Simulation summary

## beta-Ga2O3 [C2/m], Ca on Ga's site next to Ti on Ga's site, in its lowest form at each charge
DD-r²SCAN results
remark: the supercell may bias an open shell's anisotropy; not checked against measurements
sensitivity of the defect formation energy to biaxial tensile strain in the (001) plane, charge state +1, electron chemical potential at the VBM: -264 meV/%
formation energy change per unit tensile strain under [100] uniaxial stress, q = +1, EF at the valence band maximum: -59 meV/%

## rutile germanium dioxide, Au_Ge defect, ground-state configuration in each charge state
r²SCAN results
remark: the supercell may bias an open shell's anisotropy; not checked against measurements
biaxial strain coefficient of the formation energy, (001) plane, tensile strain positive, charge state q = 0: -204 meV/%
strain coefficient of the formation energy for uniaxial stress along [100], tension positive, charge state q = 0: -54 meV/%